1. Na2ThCl6 (sodium thorium chloride) (P-31m): PET-OMat-S+D3(BJ) (machine-learned potential) C44 4.50 GPa, frequency of the highest optical mode at Γ in the computed cell 287.5 cm^-1, Poisson's ratio (Voigt–Reuss–Hill average) 0.272
2. BInN2 (P-4m2): PET-MAD-S 1.6 (machine-learned potential) C44 91.32 GPa, Poisson's ratio (Voigt–Reuss–Hill average) 0.301, longitudinal sound velocity v_l (polycrystalline) 7.447 km/s, transverse sound velocity v_t of the polycrystalline aggregate 3.971 km/s, Debye temperature derived from elastic moduli 614.2 K
3. CuO2Rb5Te (P4/mmm): SevenNet-l3i5 (machine-learned potential) C44 5.47 GPa, Poisson's ratio (Voigt–Reuss–Hill average) 0.316, longitudinal sound velocity v_l (polycrystalline) 2.848 km/s, transverse sound velocity v_t of the polycrystalline aggregate 1.476 km/s, Debye temperature derived from elastic moduli 152.3 K
4. La-In-Al compound LaIn2Al (P4/mmm): PET-OMAD-S (machine-learned potential) C44 40.51 GPa, Poisson's ratio (Voigt–Reuss–Hill average) 0.308, longitudinal sound velocity v_l (polycrystalline) 3.939 km/s, transverse sound velocity v_t of the polycrystalline aggregate 2.076 km/s, Debye temperature derived from elastic moduli 238.1 K
5. ordered LiMg0.5Zn0.5Bi (P-4m2): PBEsol C44 23.56 GPa, Poisson's ratio (Voigt–Reuss–Hill average) 0.261, longitudinal sound velocity v_l (polycrystalline) 3.276 km/s, transverse sound velocity v_t of the polycrystalline aggregate 1.863 km/s, Debye temperature derived from elastic moduli 212.9 K
6. tetragonal CdCu2GeSe4: PET-OMAD-S (machine-learned potential) C44 31.61 GPa, Poisson's ratio (Voigt–Reuss–Hill average) 0.341, longitudinal sound velocity v_l (polycrystalline) 4.011 km/s, transverse sound velocity v_t of the polycrystalline aggregate 1.971 km/s, Debye temperature derived from elastic moduli 233.1 K
7. AsGa3N3Sc (P3m1): SevenNet-l3i5 (machine-learned potential) C44 26.41 GPa, Poisson's ratio (Voigt–Reuss–Hill average) 0.366, longitudinal sound velocity v_l (polycrystalline) 5.214 km/s, transverse sound velocity v_t of the polycrystalline aggregate 2.400 km/s, Debye temperature derived from elastic moduli 328.3 K
8. ordered In0.6Ga0.2Al0.2As (R3m): PBEsol C44 26.89 GPa, Poisson's ratio (Voigt–Reuss–Hill average) 0.284, empirically predicted hardness H_V 4.580 GPa, longitudinal sound velocity v_l (polycrystalline) 4.395 km/s, transverse sound velocity v_t of the polycrystalline aggregate 2.412 km/s, Debye temperature derived from elastic moduli 270.3 K
9. Ba3STe2 (P-3m1): PET-OMat-S (machine-learned potential) C44 24.51 GPa, Poisson's ratio (Voigt–Reuss–Hill average) 0.262, longitudinal sound velocity v_l (polycrystalline) 3.404 km/s, transverse sound velocity v_t of the polycrystalline aggregate 1.933 km/s, Debye temperature derived from elastic moduli 186.1 K
10. La2Ru4ZnSi3 (lanthanum ruthenium zinc silicide) (P-4m2): PET-OMat-S (machine-learned potential) C44 43.67 GPa, Poisson's ratio (Voigt–Reuss–Hill average) 0.359, longitudinal sound velocity v_l (polycrystalline) 5.056 km/s, transverse sound velocity v_t of the polycrystalline aggregate 2.373 km/s, Debye temperature derived from elastic moduli 303.9 K
11. Mg2CdHg4Se7 (magnesium cadmium mercury selenide) (R3m): PBEsol C44 12.47 GPa, Poisson's ratio (Voigt–Reuss–Hill average) 0.369, longitudinal sound velocity v_l (polycrystalline) 3.276 km/s, transverse sound velocity v_t of the polycrystalline aggregate 1.493 km/s, Debye temperature derived from elastic moduli 165.1 K
12. TiSn3C4 (titanium tin carbide) (R3m): PET-OMat-S (machine-learned potential) C44 51.40 GPa, Poisson's ratio (Voigt–Reuss–Hill average) 0.272, longitudinal sound velocity v_l (polycrystalline) 6.083 km/s, transverse sound velocity v_t of the polycrystalline aggregate 3.404 km/s, Debye temperature derived from elastic moduli 451.2 K
13. ZrNbAs (zirconium niobium arsenide) (P4/nmm): PET-OMAD-S (machine-learned potential) (remark: doubtful: the cell is unstable against strain in DFT) C44 53.03 GPa, Poisson's ratio (Voigt–Reuss–Hill average) 0.377
14. Ba-Eu-Sc compound BaEu4Sc (P4/mmm): PET-OMat-S (machine-learned potential) C44 13.12 GPa, Poisson's ratio (Voigt–Reuss–Hill average) 0.228, longitudinal sound velocity v_l (polycrystalline) 2.221 km/s, transverse sound velocity v_t of the polycrystalline aggregate 1.319 km/s, Debye temperature derived from elastic moduli 124.9 K
15. ordered Zn0.4Cd0.6Te (I-4m2): PET-OMat-S (machine-learned potential) C44 22.29 GPa, Poisson's ratio (Voigt–Reuss–Hill average) 0.312, longitudinal sound velocity v_l (polycrystalline) 3.264 km/s, transverse sound velocity v_t of the polycrystalline aggregate 1.705 km/s, Debye temperature derived from elastic moduli 176.2 K
16. antiperovskite Co3CuN: HSE12 C44 86.85 GPa, highest spin magnetic moment among all atomic sites 1.983 Bohr magnetons, Poisson's ratio (Voigt–Reuss–Hill average) 0.285, longitudinal sound velocity v_l (polycrystalline) 6.380 km/s, transverse sound velocity v_t of the polycrystalline aggregate 3.499 km/s, Debye temperature derived from elastic moduli 528.2 K